Calculated properties

DFT (r2SCAN) run on a Si dangling bond (backed by two N and one O) with added Br near the interface of SiO2 on Si3N4, 0.7 Å into the amorphous Si3N4 from interface 2 (remark: one site in one model; the site was built around H, so may be tight; a lower structure may be missing; not checked against measurements) finished: passivation reaction energy (negative if exothermic) exchanging atoms with Br2 molecules (Fermi level at mid-gap of amorphous Si3N4) = -2.15 eV, passivation reaction energy (negative if exothermic) from HBr, releasing 1/2 H2 (Fermi level at mid-gap of amorphous Si3N4) = -1.62 eV